Computed values

When potassium sodium selenide (KNaSe) (P4/nmm, No. 129) is calculated with HSE06, the theoretical least direct gap is 3.08 eV and the theoretical band gap with spin-orbit coupling is 2.95 eV.
When lithium silver indium telluride (LiAgIn2Te4) (I-4, No. 82) is calculated with HSE06+D3, the theoretical least direct gap is 1.86 eV, the theoretical band gap with spin-orbit coupling is 1.58 eV, the density is 5.63 g/cm³ and the energy above competing phases is -2 meV/atom.
When thulium bismuth telluride (TmBiTe3) (R-3m, No. 166) is calculated with r²SCAN+U+rVV10 (remark: 4f levels left out), the theoretical least direct gap is 1.27 eV.
We ran HSE06 on neodymium copper tin selenide (Nd3CuSnSe7) (P6_3, No. 173) (remark: 4f levels left out) and found that its theoretical least direct gap is 2.16 eV.